Calculated properties

formula & space group & case & method & remark & result \\
\hline
amorphous SiO2 surface with an OH density of 4.1 nm⁻² & - & reaction O-H* + Ru(PhEt)(Et-chd) → O-Ru(PhEt)(Et-chd·H)* (Ru(PhEt)(Et-chd) = (1-ethyl-1,4-cyclohexadiene)(ethylbenzene)ruthenium) at a full inhibitor layer of (dimethylamino)trimethylsilane (bound by SiMe3(NMe2) + H* → SiC3H9* + C2H7N; 2.8 per nm²), 1.45 nm² surface unit cell, gas-phase pressure of 10 Pa & transition-state theory on rev-vdW-DF2//r²SCAN+rVV10 & not checked against measurements; a higher saddle may lie on the way; a spectator ligand has slipped on or left its metal; an unconfirmed saddle; one patch of a glass that a learned potential made; the slab has a lower form; with estimated vibrations & base-10 logarithm of the reverse rate coefficient in s⁻¹ at 250 °C 6.3 \\
CHC(C)OH* → CHC(C)O* + H* on Rh(211) & - & - & RPBE//rev-vdW-DF2 & not checked against measurements & reaction energy relative to isolated adsorbed species, without coadsorbate interactions 0.09 eV \\
previously adsorbate-free (110) face of rutile-structure TiO2 loaded with 2.6 HCl per square nanometer & - & removal of one surface atom as H2O(g), 1.15 nm^2 surface supercell & rev-vdW-DF2//r²SCAN+rVV10 & not checked against measurements; an upper bound; sensitive to the slab's thickness & lowest removal energy found among the sites, with any ligands supplied by the surface 1.94 eV \\
PhSH adsorbed on amorphous HfO2 with 6.7 OH per nm² & - & coverage 0.84 per nm², intact & ωB97M-V//r²SCAN+rVV10 & not checked against measurements; one small patch, and a learned potential made the glass & Ead (negative values indicate attraction to the surface) -1.10 eV \\
SiI3OCH3 adsorbed on Si-terminated NbSi2(10-12) & - & - & rev-vdW-DF2 & - & ΔZPE_ads 0.01 eV; q_Bader(ads) -0.03 e; work function shift on adsorption at 1 adsorbate per 1.53 nm² -0.52 eV; wavenumber of the stiffest harmonic adsorbate mode 3035 cm⁻¹ \\
reactant complex of the gas-phase abstraction Ru(dmbd)(CO)3 + H → Ru(CH3C(CH2)C(CH2)CH2)(CO)3 + H2 & - & doublet; dmbd: 2,3-dimethylbutadiene & r²SCAN-D4//ωB97X-D3(BJ) & not checked against measurements & ΔH_298 with respect to the isolated reactants -84.9 kJ mol⁻¹ \\
In + In system (two neutral atoms in free space) & - & lowest state found, referenced to the free atoms & scalar-relativistic CCSD(T) & not checked against measurements & E_int at R = 1.5 Å 31.82 eV; E_int at R = 1.6 Å 20.70 eV; E_int at R = 1.8 Å 8.556 eV; E_int at R = 2 Å 3.094 eV; E_int at R = 2.2 Å 0.594 eV; E_int at R = 2.4 Å -0.508 eV \\
interstitial C impurity at the asymmetric Σ75 grain boundary (3 -4 0)/(2 -11 10) of bcc Mo, misorientation angle 52.2° & - & 140 sites prescreened with a machine-learned potential, this one at rank 3 from the most stable, 0.67 solute atoms per square nanometre & LAK + Landauer transport & the same calculation in r2SCAN missed its lab check on pure metals' clean boundaries & impurity-induced excess boundary resistance (resistance × area) 0.023 fΩ m²; RA 1.02 fΩ m²; mean electron reflection probability for incidence from the (3 -4 0) grain 54.1 %; mean electron reflection probability for incidence from the (2 -11 10) grain 53.4 %; areal Landauer conductance 0.5257 ×10¹⁵ S/m² \\
gas-phase dissociation GeCl3(acac) → GeCl3 + acac & - & acac: acetylacetonato & ωB97M-V//ωB97X-D3(BJ) & not checked against measurements & bond dissociation energy at 0 K 2.97 eV \\
clean (001) face of TiSi2 in the C54 structure & - & F atom (in F3S; bonded to S; F-S 1.73 Å) of reacted SF6 (split into F3S (on Si) and 3 × F (on Ti)), θ = 0.64 nm⁻² & PBEsol ΔSCF on r²SCAN+rVV10 geometries & its lab check passed, but had no case like this; the thin slab distorts; the surface is metastable, as it has a lower form; other products may be lower; a charge-transfer final state, so the main line may lie higher & Fermi-referenced F 1s XPS binding energy calibrated to a single measured peak 683.68 eV \\
layered hexagonal AlN alloyed with Mg and Ta (25% and 12.5% of the cation sublattice, respectively), flat layers imposed & - & lattice-matched in plane to wurtzite (0001), biaxially strained by +2%, one SQS supercell (Al30Mg12Ta6N48) & r²SCAN+rVV10 & - & volume per cation 20.39 Å^3; c/a ratio 1.332; in-plane film stress, averaged over the two in-plane directions (tensile > 0) -15.8 GPa \\
wurtzite-structure (B4) CoO(0001) with 5.7 bridging OH per nm², standing in for the native oxide of cobalt & - & MoO2Cl2 adsorbed on a full inhibitor layer of acetic acid (bound by AcOH + OH* → C2H3O2* + H2O; 5.7 per nm²), less one molecule per cell,, 1.40 nm² surface unit cell, gas-phase pressure of 10 Pa & transition-state theory on HSE06-D3(BJ)//r²SCAN+rVV10 & not checked against measurements; with estimated vibrations & base-10 logarithm of the equilibrium fractional coverage of the intact adsorbate at 400 °C, without reactions -0.2 \\
amorphous Si3N4, surface groups: 4.3 NH2/nm² + 4.3 NH/nm² & - & reaction N-H* + HfCp2Cl2 → N-Hf(C5H5)2Cl* + HCl (HfCp2Cl2 = dichlorobis(cyclopentadienyl)hafnium) at a full inhibitor layer of acetic acid (bound by AcOH + NH2* → C2H3O2* + NH3; 4.3 per nm²), simulation cell cross-section 1.16 nm² & optB88-vdW//r²SCAN+rVV10 & not checked against measurements; its edge-sharing tetrahedra may be unusually reactive; one patch of a glass that a learned potential made; the slab has a lower form & ΔE, separated reactants → separated products 1.91 eV \\
AsMgPt5 & P4/mmm & r2SCAN-optimized geometry & LAK + Boltzmann transport with a constant mean free path & the same calculation in r2SCAN missed its lab check & single-band carrier concentration at 295 K from the absolute value of the mean RH 1.49 ×10²² cm⁻³; μH/λ at 295 K (mean free path λ in nm) 2.53 cm² V⁻¹ s⁻¹ \\
the reaction CH3N* → CH2N* + H* on Ir(111) & - & - & RPBE//rev-vdW-DF2 & not checked against measurements & reaction energy relative to isolated adsorbed species, without coadsorbate interactions 0.33 eV \\
electron-induced dipolar dissociation of gaseous RuOBr2 into O⁻ and RuBr2⁺ & - & - & ωB97M-V//ωB97X-D3(BJ) & not checked against measurements; unsure, as CCSD(T) disagrees; a ground state's spin is unsure & 0 K thermochemical threshold energy 12.03 eV \\
gas-phase dissociative electron attachment e⁻ + SiMe(vinyl) → Si(vinyl) + CH3⁻ & - & - & ωB97M-V//ωB97X-D3(BJ) & not checked against measurements & 0 K thermochemical threshold energy 3.16 eV \\
diamond cubic silicon & Fd-3m & Nb interstitial (Nb_i), q = +1, S = 1, approx. C3v & PBEsol on HSE06 geometries & sensitive to the k-mesh & net spin magnetization summed over all Nb sites 0.40 electrons; net spin magnetization summed over all Si sites 1.60 electrons \\
amorphous phase of InGaZnO4 (270 K/ps quench) & - & O atom (of a hydroxyl; neighbours In at 2.15 Å (which has 5 O), In at 2.19 Å (6 O); H at 0.972 Å; 0.97 Å from the defect) at interstitial H (charge +1; as a hydroxyl; nearest metals Zn at 2.6 Å, In at 2.6 Å, In at 2.7 Å, Ga at 3.4 Å and Ga at 3.4 Å) & HSE06 on r²SCAN geometries & such values missed their lab check; a learned potential made the glass & NQCC C_Q for ¹⁷O -6.23 MHz; quadrupolar asymmetry parameter ηQ 0.44 \\
Te-site Ti in free-standing 2H-MoTe2 single layer & - & - & rev-vdW-DF2 & such values missed their lab check & charge-state transition level (+/0) referenced to the VBM -0.09 eV; donor ionization energy (+/0) 1.20 eV; position of the +1/0 defect transition level relative to E_vac -5.17 eV \\
vanadium disilicide & P6222 & (10-10) facet, outer planes as cut: Si/V2/Si/Si2 at depths of 0.0/0.7/1.4/2.0 Å & optB88-vdW//rev-vdW-DF2 & not checked against measurements & surface energy γ (at mid-range chemical potentials) 2.58 J m-2 \\
electron-induced dipolar dissociation of gaseous AlH(NH2)2 into H⁻ and Al(NH2)2⁺ & - & - & r²SCAN-D4//ωB97X-D3(BJ) & not checked against measurements & 0 K thermochemical threshold energy 9.63 eV \\
nickel monoaluminide & Pm-3m & step (edge ∥ [010]) on the (100) surface (Al termination), single-height step on vicinal (201) with 5.7 Å wide terraces, no reconstruction, PBEsol lowest-energy edge at midpoint chemical potentials, minimum coordination number 8 at Al, Al-deficient by 0.5 atoms per repeat unit with respect to the bulk and terraces & GGA-PBEsol & - & E_step(unrelaxed) − E_step(relaxed) per step period 94 meV; number of extra broken bonds per step period relative to the terraces (2.98 Å cutoff) 2; periodicity L along the step direction 2.86 Å; step height 2.86 Å \\
Ga-Zn-O in the amorphous phase (Ga:Zn at. ratio 1:2) & - & O atom (bonded to 1 Ga and 2 Zn; 2.98 Å from the defect) at an O vacancy holding two H (charge +2; as one H on metal and a hydroxyl; the missing O was bonded to 2 Ga and 1 Zn; nearest metals Ga at 1.8 Å, Ga at 1.9 Å, Zn at 2.3 Å, Zn at 2.7 Å and Zn at 3.6 Å) & r2SCAN meta-GGA & not checked against measurements; a learned potential made the glass; without the cell's charged background, about 0.2 eV higher per unit of positive charge; with the core hole its sign may differ & initial-state ΔBE(O 1s) vs. the O mean in the defect-free film 0.45 eV; initial-state ΔBE(O 1s) vs. the same atom without the defect 0.52 eV \\
Si–C bond cleavage in the SiC or SiCO cluster model Si(OH)3-CH2SiH3 by OH⁻ in aqueous solution & - & 2 added explicit waters, c(etchant) = 1 mol/L, along the associative path & DLPNO-CCSD(T)/CBS//B3LYP-D4 plus ωB97M-V/SMD solvation & this method missed its lab check; the change with temperature is unreliable & log10 of the Eyring rate constant per bond (s⁻¹) at 80 °C and 1 M etchant -1.6 \\
the aqueous cleavage of the Si-N bond of Si(NH2)3-NHSi(OH)3 (a cluster model of silicon nitride) by H3PO4 & - & 3 further explicit waters, etchant at 1 mol/L, associative path & PBE0-D3(BJ)/SMD//B3LYP-D4 & this method missed its lab check & free energy of the Si–N bond-breaking transition state TS4 relative to the isolated reactants at 25 °C -39.6 kJ mol⁻¹; free energy of the product complex with respect to the isolated reactants at 25 °C -58.8 kJ mol⁻¹ \\
In-Ga-O in the amorphous phase (In:Ga at. ratio 3:1) & - & O atom (bonded to 3 In; 3.41 Å from the defect) at interstitial H (charge -1; as a hydroxyl; nearest metals In at 2.5 Å, In at 2.7 Å, In at 2.7 Å, In at 2.7 Å and In at 2.8 Å) & r2SCAN meta-GGA & such values missed their lab check; a learned potential made the glass; it may ionize in a larger cell; metals trap two of the electrons, and in HSE06 such forms are almost never as stable as charge +1 & NQCC C_Q for ¹⁷O 6.56 MHz; quadrupolar asymmetry parameter ηQ 0.52 \\
aqueous-phase scission of the Si-C linkage by F⁻ in the Si(OSiH3)2(OH)-CH3 cluster representing a low-κ organosilicate dielectric & - & 3 added explicit waters, c(etchant) = 1 mol/L, along the associative path & ωB97M-V/C-PCM//B3LYP-D4 & this method missed its lab check & Δ‡G at 25 °C (greatest increase from the reactants or any preceding local minimum) 164.2 kJ mol⁻¹; log10 of the Eyring rate constant per bond (s⁻¹) at 25 °C and 1 M etchant -16.0 \\
bare Ru(0001) surface & - & reaction EtI → I* + C2H5* (EtI = iodoethane), 1.01 nm² surface unit cell, gas-phase pressure of 10 Pa & transition-state theory on r²SCAN+rVV10 & this method missed its lab check on sticking probabilities; with estimated vibrations & log10 of the frequency factor for reaction of the adsorbed molecule in s⁻¹ at 250 °C 13.5; base-10 logarithm of the unimolecular rate constant from the adsorbed state in s⁻¹ at 250 °C 12.3 \\
H-covered Si0.5Ge0.5(100)-(2×1) in which both atoms of every dimer carry one H each & - & reaction Si-H* + Hf(NMe2)4 → Si-Hf(NMe2)3* + HNMe2 (Hf(NMe2)4 = tetrakis(dimethylamido)hafnium), simulation cell cross-section 1.22 nm² & HSE06-D3(BJ)//r²SCAN+rVV10 & r2SCAN+rVV10 missed its lab check on barriers; a lower path may exist; one random arrangement of the alloy & transition-state energy relative to the adsorbed state 0.54 eV; transition-state energy relative to the separated reactants -0.30 eV \\
CH2CCHC* on Co/Si-terminated CoSi(100) & - & - & rev-vdW-DF2 & this method missed its lab check & formation energy relative to CH4(g) and H2(g) 4.82 eV \\
gaseous ReOCl2 & - & name: dichlorooxorhenium & ωB97M-V//ωB97X-D3(BJ) & not checked against measurements; a ground state's spin is unsure & IE_ad 9.18 eV \\